Calculated properties

Q: What does r2SCAN+rVV10 give for a surface Mo atom (bonded to H and 10 Mo, and to Si of the adsorbate; level with the adsorbate-free surface's top heavy atom; one of 2 alike) beside reacted SiH2 (split into SiH (on Mo) and H (on Mo)) on clean (110) surface of molybdenum (coverage = 0.89/nm2) (remark: other products may be lower)?
A: The molybdenum–hydrogen bond length is 1.93 Å, the Mo-Mo bond length (min) is 2.68 Å, the maximum Mo–Mo bond length is 3.30 Å and the surface–adsorbate Mo–Si bond length is 2.49 Å.